Hf2AuAl (No. 139)
functional: RPA@r²SCAN
formation energy from the elements: -0.36 eV atom⁻¹

In2Ga4AlSb7 (No. 160)
functional: HSE06
calculated smallest direct gap: 0.479 eV

Cu2CdSnTe4 (No. 121)
functional: optB88-vdW
remark: doubtful: it includes the strain energy of another functional's geometry
formation energy from the elements: -0.19 eV atom⁻¹

BaMn2Pb2 (No. 139)
functional: PBEsol+DMFT
calculated electronic band gap: 0.00 eV

LiTaO2 (No. 194)
functional: MACE-MPA-0 (machine-learned potential)
average volume per atom: 9.9 Å3/atom

Ga4Al2PSb5 (R3), -1.5% biaxial strain in the (10-10) plane
functional: mTASK
calculated smallest direct gap: 0.707 eV

NbPt4Se8Te2 (No. 156)
functional: r²SCAN+D3(BJ)
formation energy from the elements: -0.48 eV atom⁻¹

MnFeCo3Ni3 (No. 12)
functional: PBEsol
a-axis length: 6.957 Å
unit-cell edge length b: 6.947 Å
cell parameter along the c axis: 4.931 Å
crystallographic density Dx: 9.102 g/cm3
mean nearest-neighbour distance: 2.458 Å